## LuNbO$_{4}$ (space group P$\bar{4}$m2, No. 115)
DFT-PBE results
harmonic average of the effective mass of holes over crystal directions: 1.431 m_e

## cubic BaTiO$_{3}$, biaxially strained by -1.6% in the (001) plane
DFT-PBEsol results
remark: doubtful
harmonic average of the effective mass of holes over crystal directions: 1.144 m_e

## W3S4Se2, sheet
DFT-PBEsol results
harmonic average of the effective mass of holes over crystal directions: 0.438 m_e

## PbZnS$_{2}$ (space group Cm, No. 8), biaxially strained by +1.5% in the (010) plane
DFT-PBEsol results
harmonic average of the effective mass of holes over crystal directions: 0.503 m_e
E$_{strain}$: 1.238 meV per atom
average of the two in-plane principal stresses (tension taken as positive): 0.881 GPa

## SnSi5C6 (space group C2)
DFT-PBE results
harmonic average of the effective mass of holes over crystal directions: 0.529 m_e

## Sc$_{5}$InN$_{6}$ (space group C2/m, No. 12)
DFT-PBEsol results
harmonic average of the effective mass of holes over crystal directions: 0.457 m_e

## MgZnGe$_{2}$O$_{6}$ (space group Cm, No. 8)
DFT (r2SCAN) results
remark: doubtful
harmonic average of the effective mass of holes over crystal directions: 1.927 m_e

## h-BN (space group P6$_{3}$/mmc, No. 194), biaxially strained by +1% in the (0001) plane
non-SCC DFTB+LJ (tight binding) results
remark: doubtful
harmonic average of the effective mass of holes over crystal directions: 0.991 m_e

## In$_{4}$AlP$_{5}$ (space group Imm2, No. 44)
AM05 results
harmonic average of the effective mass of holes over crystal directions: 0.171 m_e

## SrPbHfTiO6 (space group Pmmm), +1.5% biaxial strain in the (001) plane
DFT-PBEsol results
harmonic average of the effective mass of holes over crystal directions: 0.483 m_e
E$_{strain}$: 5.627 meV per atom
average of the two in-plane principal stresses (tension taken as positive): 4.812 GPa

## BeHgZnTe$_{3}$ (space group Cm, No. 8)
DFT (r2SCAN) results
harmonic average of the effective mass of holes over crystal directions: 0.236 m_e

## Mg$_{2}$ZnHgSTe$_{3}$ (space group Pmm2, No. 25), biaxially strained by +0.5% in the (001) plane
DFT-PBEsol results
harmonic average of the effective mass of holes over crystal directions: 0.516 m_e
E$_{strain}$: 0.182 meV per atom
average of the two in-plane principal stresses (tension taken as positive): 0.214 GPa